Simulation summary

| Crystal | Symmetry | Case | Theory | Remark | Result |
|---|---|---|---|---|---|
| Ca2BiI | R-3m | - | PBEsol+D3 | doubtful: it includes the strain energy of another functional's geometry | heat of formation -1.31 eV atom⁻¹ |
| PdPtH6 | R-3 | +1.6% biaxial strain in the (10-10) plane, other dimensions held | HSE06 | without LO-TO splitting | highest optical phonon frequency at Γ 2129 1/cm |
| CaSiGeO5 | C2/c | - | HSE06 | doubtful: it includes the strain energy of another functional's geometry | enthalpy of mixing ΔH_mix from the C2/c end members CaGe2O5 and CaSi2O5 -39.61 meV atom⁻¹ |
| RbLiSnCl6 | P312 | ε_biax = +0.8% in the (0001) plane | PBEsol | - | theoretical Eg 2.99 eV |
| Ta2TiSi2C5 | P3m1 | - | r2SCAN+SOC | - | theoretical Eg 0.00 eV |
| Hf2ZrTaSe2Te6 | P1 | - | LAK | doubtful: it includes the strain energy of another functional's geometry | enthalpy of mixing ΔH_mix from the Cm end members HfZrSeTe3 and HfTaSeTe3 5.172 meV atom⁻¹ |
| BeZn4SSe4 | R3m | - | PBEsol | - | softest optical mode frequency at q = 0 (negative if unstable) 40.91 1/cm |
| BeMgSe2 | I-42d | - | PET-OMAD-S (machine-learned potential) | - | softest optical mode frequency at q = 0 (negative if unstable) 86.95 1/cm; isotropic average of the lattice thermal conductivity tensor at 300 K 14.29 W m⁻¹ K⁻¹; phonon thermal conductivity perpendicular to the c-axis at 300 K 15.04 W m⁻¹ K⁻¹; lattice thermal conductivity parallel to c (300 K) 12.78 W m⁻¹ K⁻¹; average lattice thermal conductivity of the isotopically pure crystal at 300 K 15.50 W m⁻¹ K⁻¹ |
| Ta4InC2P | P-6m2 | - | HSE06 | - | heat of formation -0.71 eV atom⁻¹ |
| TaGaSeCl4 | C2 | ε = -3% along [100], all other strain components zero | rVV10 | without LO-TO splitting | highest optical phonon frequency at Γ 350 1/cm |
| Ca3GeO5 | P-43m | - | rigid-ion Morse (force field) | - | softest optical mode frequency at q = 0 (negative if unstable) 136.5 1/cm |
| Pd2InF8 | C2/m | - | r2SCAN | without LO-TO splitting | highest optical phonon frequency at Γ 599 1/cm |
| NbRu3 | I4/mmm | - | r2SCAN | - | V/N 14.6 Å^3/atom |
| Mg2CdZnO4 | P-4m2 | at p = 2 GPa | evGW0@r2SCAN | - | theoretical Eg^dir 3.490 eV |
| Li2In | I4/mmm | - | rSCAN | - | V/N 18.2 Å^3/atom |
| BaCuGa | P-6m2 | - | r2SCAN | - | resistivity–mean free path product in the basal plane 15.68 10⁻¹⁶ Ω m²; ρλ along the c-axis 10.38 10⁻¹⁶ Ω m² |
| AgCuTl2Te4 | I-4 | cell parameters taken from AgCuIn2Te4 | HSE06 | - | theoretical Eg 0.00 eV |
| Li2CaCl2Br2 | Cmmm | - | r2SCAN | - | heat of formation -2.17 eV atom⁻¹ |
| Zr2FeRh | Cmmm | - | MACE-MPA-0 (machine-learned potential) | - | highest Γ-point phonon frequency of the simulation cell 216.8 1/cm |
| ordered W0.4Mo0.6 | R-3m | - | HSE06 | - | V/N 15.6 Å^3/atom |
| ScRh3B2 | P6/mmm | cell parameters taken from YRh3B2 | r2SCAN | doubtful | softest optical mode frequency at q = 0 (negative if unstable) -33.33 1/cm |
| Ba2LaNbO6 | C2/m | +1% [100] uniaxial strain | LC-ωPBE | - | softest optical mode frequency at q = 0 (negative if unstable) 43.24 1/cm |
| GaAl3AsSb3 | R3m | ε = +3% along [1-100], all other strain components zero | PET-OMat-S+D3(BJ) (machine-learned potential) | without LO-TO splitting | highest optical phonon frequency at Γ 351 1/cm |
| SrZrSeO6 | P312 | - | OFR2 | - | harmonic average of the effective mass of holes over crystal directions 5.302 m_0 |